Computed values

When the reaction Ge-Se + NH3 → Ge-NH2 + H-Se of one molecule with one Ge-Se bond in GeSe glass (at one 2.43 Å bond picked for a low transition state, with the attacked Ge bonded to 2 Se and 2 Ge, and the leaving Se to 2 Ge at an angle of 94° to the bond, at the transition state) is calculated with r²SCAN+rVV10 (remark: a learned potential made the glass; the highest of 2 saddles), the imaginary frequency ωi of the unstable mode in an otherwise rigid glass is 368 1/cm, the Ge···Se separation of the attacked centre and the leaving atom is 4.07 Å, the r(Ge_attacked–N_molecule) is 1.88 Å, the distance d(N–H) between the molecule's N and the H being transferred is 1.86 Å and the r(leaving Se···transferred H) is 1.49 Å.

When the band of the Hf-O stretch of O bonded to Hf and three Mg (mixed with the Mg-O stretch of O bonded to Hf and three Mg; skeletal bend at Mg bonded to six O; one mode per cell) at the reacting site after the step O-H* + HfCl4 → O-HfCl3* + HCl on MgO(111) hydroxylated to 13.1 bridging OH per nm² (0.9 nm² supercell) is calculated with r²SCAN+rVV10 (remark: the product may have lower forms), the average bond length for the stretching mode is 1.930 Å, the axial component of the bond's Cartesian interatomic force constant is 19.7 eV/Å² and the share of the assigned vibration in the band is 33 %.

We ran r2SCAN meta-GGA on an In atom (bonded to 5 O and 1 H; to 6 O without the defect; 2.29 Å from the defect) at an O vacancy holding one H (charge +1; as H on metal; the missing O was bonded to 4 In; nearest metals In at 2.0 Å, In at 2.4 Å, In at 2.5 Å, In at 2.7 Å and Zn at 3.1 Å) in amorphous indium zinc oxide with an atomic In:Zn ratio of 5:1 (remark: not checked against measurements; a learned potential made the glass; without the cell's charged background, about 0.2 eV higher per unit of positive charge; with the core hole its sign may differ) and found that its ΔEB(In 1s, initial state) with respect to the pristine-film In average is 0.11 eV and its In 1s BE shift (initial state only, same atom, defective minus pristine) is 0.25 eV.

When a w-Al0.67Sc0.33N(0001) capacitor (Pt(111) electrodes, shorted, V = 0) (8-cation-plane film, zigzag-chain ordered alloy, fcc Pt electrodes strained in-plane to match the film, sharp interfaces, single domain, Ru monolayer in place of the interfacial Pt plane of the top electrode, P directed toward the top interface) is calculated with r²SCAN+rVV10 (remark: the same calculation in HSE06 missed its lab check), the EC − EF at the interface that the polarisation points away from is 1.82 eV, the electron barrier height for polarization directed toward the interface is 1.85 eV, the depth of the valence-band maximum below the electrode Fermi level (P away from the interface) is 1.47 eV and the p-type SBH (polarization into the interface) is 1.44 eV.

When H_i near the interface between amorphous SiO2 and β-Ga2O3(010) (host a-SiO2, depth from interface 1: 3.4 Å, bonded neighbors: 1 O at q = +1, 1 Si at q = -1) is calculated with r2SCAN meta-GGA (remark: one site in one model; one charge is only metastable; its depth differs with its charge; the same calculation in HSE06 missed its lab check), the defect transition energy (+1/0) measured upward from the top of the β-Ga2O3 valence band is 4.88 eV and the defect transition energy (+1/-1) measured upward from the top of the β-Ga2O3 valence band is 3.29 eV.

We ran PBE0-D3(BJ)/SMD//B3LYP-D4 on neutral aqueous hydrolysis of Hf(OH)F2–OHf(OH)3 (a cluster mimicking HfO2) at the Hf–O bond (model with 3 extra explicit waters, bond hydrolysis in pure water) (remark: this method missed its lab check; includes the metal's uptake of water; the metal may hold too few waters; forms with a further bridge, which can be much lower, were left out) and found that its Gibbs energy change ΔG for forming the prereaction complex from the separated reactants at 25 °C is -102.1 kJ mol⁻¹, its ΔGTS relative to the free reactants for Hf–O bond scission at 25 °C is -47.1 kJ mol⁻¹ and its Gibbs energy ΔG of the post-reactive complex relative to the reactants at infinite separation (25 °C) is -67.8 kJ mol⁻¹.

We ran a collision-limit estimate on PBE0-D3(BJ) with Lindemann falloff on the gas-phase reaction cyclo[C(CO)CHCHCHCH] → cyclo[CCHCHCHCH] + CO (remark: not checked against measurements; the products need a change of spin) and found that its upper-limit log10 k (k in s⁻¹) at 300 °C with 100 Pa of N2 as bath gas is -11.1.

We ran r²SCAN on r²SCAN+rVV10 geometries on a C atom (in C5HF6O2; bonded to O and 2 C; one of 2 alike) of reacted hexafluoroacetylacetone (enol) (split into C5HF6O2 (on In) and H (on O)) on bixbyite In2O3(111) fluorinated to 3.4 bridge-bonded F atoms nm⁻² (adsorbed at an areal density of 0.56/nm²) (remark: other products may be lower) and found that its ground-state q_Bader(C) is 0.80 e and its full span of initial-state C 1s XPS shifts within the set of like atoms (highest − lowest) is 0.07 eV.